La₄GeI₅ in C2/m was studied in GGA-PBEsol, where its atomic volume equals 37.0 Å³ per atom.
Within anisotropic Eliashberg theory in PBEsol, RaBaAu in R3m is found to have a T_c (aniso. Eliashberg) of 0.0 K.
Within a calculation of effective masses (r²SCAN on HSE06+D3's structure, without spin-orbit coupling), HfS₃ (hafnium trisulfide) in P2₁/m is found to have a magnitude of the exchange splitting of the valence band edge of 0.00 eV.
γ-PdCl2 in P21/c (temperature: 600, doping: 21) was studied in a relaxation time of 10 fs in r²SCAN with spin-orbit coupling, where its (S²σ)_max for electron doping (CRTA, τ = 10 fs, T = 600 K) equals 19.9 μW/(cm K²) and its p-type PF_max (600 K, τ = 10 fs) equals 25.0 μW/(cm K²).
Within r²SCAN's bands fitted to HSE06's (with spin-orbit coupling), Li₄ZnN₂ in R3̄m is found to have a SOC-included HSE06 gap of the input bands of 2.06 eV.
MgIr₄Al₃ in Im3̄m was studied in r2SCAN meta-GGA, where its magnetic moment equals 0.00 Bohr magnetons per atom.
BeB₂S₄ in I4̄2m was studied in r2SCAN meta-GGA, where its calculated minimum direct energy gap equals 2.01 eV.
YInSe2 in R-3m was studied in HSE06 hybrid DFT, where its calculated band gap E_g equals 1.17 eV.
LiPdCuGe in F4̄3m was studied in r2SCAN meta-GGA, where its ρ_calc equals 7.88 g/cc, its formation energy with respect to competing phases equals 44 meV per atom, its cohesive energy (E_coh) equals 3.72 eV per atom and its DOS at the Fermi level equals 0.31 per eV per atom.
Within r2SCAN meta-GGA, SnSbTe in P3m1 is found to have a ρ_calc of 6.21 g/cc, a formation energy with respect to competing phases of 14 meV per atom and a cohesive energy (E_coh) of 2.85 eV per atom.
PdSn₂ in Cmce was studied in r2SCAN meta-GGA, where its magnetic moment equals 0.00 Bohr magnetons per atom.
MoN₂H₂ in R3m was studied in vdW-DF3-opt2, where its ρ_calc equals 5.23 g/cc.
HfSiTe₄ in Cmc2₁ was studied in G0W0@r²SCAN (with r²SCAN's spin-orbit coupling added), where its calculated smallest direct gap from G0W0 with spin-orbit coupling equals 0.91 eV and its lowest direct bandgap relative to the fundamental bandgap (one-shot GW with spin-orbit interaction) equals 0.06 eV.
ordered Rb₀.₅Li₀.₅CdBi in P3̄m1 was studied in HSE06 hybrid DFT, where its calculated band gap E_g equals 0.00 eV.
Within r2SCAN meta-GGA, Cu2ZnO4 in I41/amd is found to have a ρ_calc of 5.57 g/cc, a formation energy with respect to competing phases of 36 meV per atom and a cohesive energy (E_coh) of 3.84 eV per atom.
Within GGA-PBEsol, LaMg₂P₂ in P3̄m1 is found to have a line resistivity at 8 nm linewidth and 300 K (square cross-section) of 36.1 micro-ohm cm.